Simulation summary

Compound, Symmetry, System, Theory, Remark, Volume [Å³ per atom]
Se2S, "C2, no. 5", biaxially strained by -3% in the (001) plane, PET-OMAD-S+D3(BJ) (machine-learned potential), doubtful: it relaxed to a cell whose proportions differ from the given one's by over 8%, 20.5
In2GaSb2Bi, "Imm2, no. 44", -4.5% axial strain in the [001] direction, GGA-PBEsol, -, 33.2